Calculated properties

crystal & symmetry & theory & result \\
\hline
trigonal Ni2Ga2Si & P-3m1, trigonal & r2SCAN & formation energy -0.40 eV/atom \\
ScHfZn & I4mm & r2SCAN & real part of the dielectric function at 633 nm -0.44; ε_2 at 633 nm 17 \\
BaCa2PdO5 & Immm & r2SCAN & real part of the dielectric function at 633 nm 4.4; ε_2 at 633 nm 1.3 \\
Na2TcH9 & P-62m & r2SCAN & distance between the nearest technetium and hydrogen atoms 1.64 Å; distance between the nearest sodium and hydrogen atoms 2.38 Å \\
orthorhombic NbNiSi & Pnma, orthorhombic & r2SCAN & compression modulus 222 GPa \\
hexagonal YAgIn & P-62m, hexagonal & r2SCAN & Drude plasma frequency 3.44 eV; rms electron group velocity at E_F 5.34 ×10⁵ m/s; ρ_0λ product 23.3 ×10⁻¹⁶ Ω m²; smallest principal plasma frequency 2.11 eV; maximum plasma frequency 5.15 eV; ρ_0λ along the best axis 11.1 ×10⁻¹⁶ Ω m² \\
orthorhombic Zn2NBr & Pnma, orthorhombic & r2SCAN & distance between the nearest zinc and nitrogen atoms 1.86 Å; distance between the nearest zinc and bromine atoms 2.59 Å \\
orthorhombic Th2Cd3Pb3 & Pmmm, orthorhombic & r2SCAN & mean atomic volume 27.2 Å3/atom \\